When the gas-phase ion-pair formation e⁻ + RhOF2 → RhOF⁺ + F⁻ + e⁻ is calculated with r²SCAN-D4//ωB97X-D3(BJ) (remark: not checked against measurements), the thermochemical threshold energy at 0 K is 10.59 eV. When the gas-phase dissociative ionization e⁻ + SeBr(NH2) → Se(NH2) + Br⁺ + 2 e⁻ is calculated with PBE0-D3(BJ)//ωB97X-D3(BJ) (remark: not checked against measurements), the thermochemical threshold energy at 0 K is 13.91 eV. We ran PBE0-D3(BJ)//ωB97X-D3(BJ) on the gas-phase dissociative ionization e⁻ + GaHEt → GaEt + H⁺ + 2 e⁻ (remark: not checked against measurements) and found that its thermochemical threshold energy at 0 K is 15.30 eV. When the gas-phase dissociative electron attachment e⁻ + IrOCl3 → IrOCl2 + Cl⁻ is calculated with B2GP-PLYP-D3(BJ)//ωB97X-D3(BJ) (remark: not checked against measurements), the thermochemical threshold energy at 0 K is -1.36 eV. When the gas-phase DEA reaction SnCl3 + e⁻ → SnCl2 + Cl⁻ is calculated with ωB97M-V//ωB97X-D3(BJ) (remark: not checked against measurements), the thermochemical threshold energy at 0 K is -1.74 eV. We ran r²SCAN-D4//ωB97X-D3(BJ) on the gas-phase dissociative electron attachment e⁻ + CrS → Cr⁻ + S (remark: not checked against measurements) and found that its thermochemical threshold energy at 0 K is 3.02 eV. When Ir(OH)⁺ formation from gas-phase IrCl(OH) (e⁻ + IrCl(OH) → Ir(OH)⁺ + Cl + 2e⁻) is calculated with CCSD(T)//ωB97X-D3(BJ) (remark: not checked against measurements), the thermochemical threshold energy at 0 K is 12.73 eV. When the gas-phase ion-pair formation e⁻ + SiMe(OMe)2 → Si(OMe)2⁺ + CH3⁻ + e⁻ is calculated with ωB97M-V//ωB97X-D3(BJ) (remark: not checked against measurements), the thermochemical threshold energy at 0 K is 10.10 eV. When the gas-phase dissociative ionization e⁻ + Ga(NHMe) → Ga⁺ + NHMe + 2 e⁻ is calculated with ωB97M-V//ωB97X-D3(BJ) (remark: not checked against measurements), the thermochemical threshold energy at 0 K is 9.22 eV. When the gas-phase dissociative electron attachment e⁻ + HfCpH3 → HfCpH2⁻ + H is calculated with PBE0-D3(BJ)//ωB97X-D3(BJ) (remark: not checked against measurements; a ground state's spin is unsure), the thermochemical threshold energy at 0 K is 2.84 eV. We ran ωB97M-V//ωB97X-D3(BJ) on the IrO2⁻ + Cl dissociation channel of electron attachment to an isolated IrO2Cl molecule (remark: not checked against measurements) and found that its thermochemical threshold energy at 0 K is -0.18 eV. When the gas-phase dissociative electron attachment e⁻ + AlH2(OEt) → AlH2 + OEt⁻ is calculated with CCSD(T)//ωB97X-D3(BJ) (remark: not checked against measurements), the thermochemical threshold energy at 0 K is 3.36 eV. When CO⁺ formation from gas-phase NCO (e⁻ + NCO → CO⁺ + N + 2e⁻) (parent molecule: the neutral radical of the isocyanato ligand) is calculated with B2GP-PLYP-D3(BJ)//ωB97X-D3(BJ) (remark: not checked against measurements), the thermochemical threshold energy at 0 K is 16.44 eV. When the gas-phase ion-pair formation e⁻ + Si(O)Me → SiMe⁺ + O⁻ + e⁻ is calculated with ωB97M-V//ωB97X-D3(BJ) (remark: not checked against measurements), the thermochemical threshold energy at 0 K is 11.40 eV. When the gas-phase dissociative electron attachment e⁻ + PbMe → Pb⁻ + CH3 is calculated with ωB97M-V//ωB97X-D3(BJ) (remark: not checked against measurements), the thermochemical threshold energy at 0 K is 1.21 eV. We ran PBE0-D3(BJ)//ωB97X-D3(BJ) on the gas-phase dissociative ionization e⁻ + CH2I2 → CHI2⁺ + H + 2 e⁻ and found that its thermochemical threshold energy at 0 K is 11.75 eV. We ran B2GP-PLYP-D3(BJ)//ωB97X-D3(BJ) on the gas-phase dissociative ionization e⁻ + MoF2(OH) → MoF(OH) + F⁺ + 2 e⁻ (remark: not checked against measurements) and found that its thermochemical threshold energy at 0 K is 22.86 eV. We ran PBE0-D3(BJ)//ωB97X-D3(BJ) on GeF2(OH)⁺ formation from gas-phase GeF3(OH) (e⁻ + GeF3(OH) → GeF2(OH)⁺ + F + 2e⁻) (remark: not checked against measurements) and found that its thermochemical threshold energy at 0 K is 14.41 eV. When the gas-phase DEA reaction RuBr4 + e⁻ → RuBr3 + Br⁻ is calculated with B2GP-PLYP-D3(BJ)//ωB97X-D3(BJ) (remark: not checked against measurements), the thermochemical threshold energy at 0 K is -0.80 eV. When the MoBr⁻ + Cl dissociation channel of electron attachment to an isolated MoClBr molecule is calculated with CCSD(T)//ωB97X-D3(BJ) (remark: not checked against measurements), the thermochemical threshold energy at 0 K is 2.52 eV. We ran CCSD(T)//ωB97X-D3(BJ) on the gas-phase dissociative electron attachment e⁻ + AsMe → As⁻ + CH3 (remark: not checked against measurements) and found that its thermochemical threshold energy at 0 K is 1.54 eV. When the gas-phase dissociative ionization e⁻ + SiH3(OMe) → SiH2(OMe) + H⁺ + 2 e⁻ is calculated with B2GP-PLYP-D3(BJ)//ωB97X-D3(BJ) (remark: not checked against measurements), the thermochemical threshold energy at 0 K is 17.42 eV. We ran CCSD(T)//ωB97X-D3(BJ) on the gas-phase dipolar dissociation e⁻ + H2S2 → SH⁺ + SH⁻ + e⁻ (parent molecule: disulfane) (remark: not checked against measurements) and found that its thermochemical threshold energy at 0 K is 10.71 eV. We ran r²SCAN-D4//ωB97X-D3(BJ) on the gas-phase dissociative ionization e⁻ + AlH2(NCO) → AlH2⁺ + NCO + 2 e⁻ (remark: not checked against measurements) and found that its thermochemical threshold energy at 0 K is 12.44 eV.